Formula, Theory, Remark, Magnetic moment per atom [μB/atom]
1T-lithium vanadium disulfide, DFT (r2SCAN), not the ground state, 0.50